Calculated properties

At the rev-vdW-DF2//r²SCAN+rVV10 level, the reaction O-H* + hexyne → O-(hexyne·H)* (hexyne = 3-hexyne) on Cu2O(100) with 5.6 bridging OH/nm² (model of native copper oxide) (1.43 nm² supercell) (remark: not checked against measurements) shows a reaction energy to the adsorbed products, relative to the separated reactants of -1.33 eV.